DFT results

r2SCAN, averaged at 300 K gives Ge2TeI2 [R-3m] a direction-averaged hole mass of 0.39 mₑ.